First-principles data

DFT (PBEsol) run on GaAlAs2 [P3m1], (0001) biaxial strain, ε = +0.5% finished: E(ε) − E(0) = 0.516 meV/atom, average of the two in-plane principal stresses (tension taken as positive) = 0.801 GPa
DFT (r2SCAN) run on SrPtO3 [Imma], (100) biaxial strain, ε = +2% finished: E(ε) − E(0) = 9.805 meV/atom, average of the two in-plane principal stresses (tension taken as positive) = 6.130 GPa
OFR2 run on Ga2Al2PAs3 [Fmm2], +1.5% biaxial strain in the (001) plane finished: E(ε) − E(0) = 3.665 meV/atom, average of the two in-plane principal stresses (tension taken as positive) = 1.749 GPa
AM05 run on Sr2CdSb2 [Cmc21], +1% uniaxial strain parallel to [001] finished: E(ε) − E(0) = 0.172 meV/atom, applied uniaxial stress (σ > 0 for tension) = 0.229 GPa
PET-OMAD-S (machine-learned potential) run on SrCu2O2 [I41/amd], +1% uniaxial strain along [001] finished: E(ε) − E(0) = 0.498 meV/atom, applied uniaxial stress (σ > 0 for tension) = 1.170 GPa
MACE-MPA-0 (machine-learned potential) run on CaBiS2Br [C2/m], (010) biaxial strain, ε = +1% finished: E(ε) − E(0) = 0.896 meV/atom, average of the two in-plane principal stresses (tension taken as positive) = 0.495 GPa
PBEsol+D3(BJ) run on Cs2RbTlCl4 [I4/mmm], -1% uniaxial strain parallel to [001] finished: E(ε) − E(0) = 0.616 meV/atom, applied uniaxial stress (σ > 0 for tension) = -0.554 GPa
DFT (PBEsol) run on InSb-I, +2% uniaxial strain parallel to [110] finished: E(ε) − E(0) = 2.263 meV/atom, applied uniaxial stress (σ > 0 for tension) = 1.067 GPa
PET-MAD-S 1.6 (machine-learned potential) run on Rb2ZnGeSe4 [I-42m], (100) biaxial strain, ε = -3% finished: E(ε) − E(0) = 11.31 meV/atom, average of the two in-plane principal stresses (tension taken as positive) = -2.207 GPa
DFT (PBEsol) run on SrCaZnAs2 [Cmc21], +1.6% biaxial strain in the (100) plane, other dimensions held finished: E(ε) − E(0) = 3.974 meV/atom, average of the two in-plane principal stresses (tension taken as positive) = 1.585 GPa
DFT (PBEsol) run on Nb2O5 [C2/m], +1% uniaxial strain parallel to [001] finished: E(ε) − E(0) = 0.051 meV/atom, applied uniaxial stress (σ > 0 for tension) = 0.091 GPa
SevenNet-l3i5 (machine-learned potential) run on Li2Zn2AsP [Cm], +1.2% uniaxial strain parallel to [100] finished: E(ε) − E(0) = 0.621 meV/atom, applied uniaxial stress (σ > 0 for tension) = 1.032 GPa
SOGGA11 run on K2AgIrCl6 [P-3m1], uniaxially strained by +1% along [1-100], zero transverse strain finished: E(ε) − E(0) = -0.260 meV/atom, applied uniaxial stress (σ > 0 for tension) = 0.207 GPa
r²SCAN+rVV10 run on rhombohedral BaBiO3 [R-3], (11-20) biaxial strain, ε = +1.5% (remark: doubtful: the cells may differ in a second way, such as a distortion that only some of them made, so their differences needn't come from the stated change) finished: E(ε) − E(0) = 1.301 meV/atom
PET-OMat-S (machine-learned potential) run on Cd3Hg2Se5 [R3m], (10-10) biaxial strain, ε = +1% finished: E(ε) − E(0) = 1.203 meV/atom, average of the two in-plane principal stresses (tension taken as positive) = 0.628 GPa
DFT (PBEsol) run on CsCdTlCl6 [P312], +1.5% biaxial strain in the (0001) plane finished: E(ε) − E(0) = 1.456 meV/atom, average of the two in-plane principal stresses (tension taken as positive) = 0.460 GPa
PET-OMat-S (machine-learned potential) run on Ga4AlN2As3 [R3m], -0.5% biaxial strain in the (0001) plane finished: E(ε) − E(0) = 0.453 meV/atom, average of the two in-plane principal stresses (tension taken as positive) = -0.790 GPa
rev-vdW-DF2 run on Na2CaHfTe4 [P2/m], (001) biaxial strain, ε = -0.8% finished: E(ε) − E(0) = 0.822 meV/atom, average of the two in-plane principal stresses (tension taken as positive) = -0.544 GPa
DFT (r2SCAN) run on monoclinic Cu2SiS3, (001) biaxial strain, ε = -1.5% finished: E(ε) − E(0) = 4.480 meV/atom, average of the two in-plane principal stresses (tension taken as positive) = -2.790 GPa
SevenNet-0 (machine-learned potential) run on InGaZnO4 [R3m], (0001) biaxial strain, ε = -1% finished: E(ε) − E(0) = 1.890 meV/atom, average of the two in-plane principal stresses (tension taken as positive) = -2.537 GPa
SCAN+rVV10 run on ScGaAlN3 [Imm2], +0.75% uniaxial strain parallel to [010] finished: E(ε) − E(0) = 0.495 meV/atom, applied uniaxial stress (σ > 0 for tension) = 2.170 GPa
DFT (PBEsol) run on HfTiO4 [I41md], +1.2% uniaxial strain along [001] finished: E(ε) − E(0) = 1.949 meV/atom, applied uniaxial stress (σ > 0 for tension) = 4.537 GPa
vdW-DF run on HfO2 [Pca21], -2% uniaxial strain along [010] finished: E(ε) − E(0) = 4.497 meV/atom, applied uniaxial stress (σ > 0 for tension) = -6.106 GPa
PET-OMAD-S+D3(BJ) (machine-learned potential) run on GaBNAs [P-6m2], (0001) biaxial strain, ε = -1% finished: E(ε) − E(0) = 5.133 meV/atom, average of the two in-plane principal stresses (tension taken as positive) = -5.595 GPa